First-principles data

DFT-r2SCAN run on tetragonal SnPtRhSc (I4̄m2), +3% (110) biaxial strain finished: density of states within about 0.2 eV of the Fermi level = 0.420 states/eV per atom, mean Fermi velocity = 2.883 10⁵ m/s, energy relative to the unstrained cell = 30.65 meV/atom, mean in-plane stress, positive in tension = 9.353 GPa
BLYP run on MgCu2WN4 (I-42m), -1.5% uniaxial strain along [100] finished: density of states within about 0.2 eV of the Fermi level = 0.653 states/eV per atom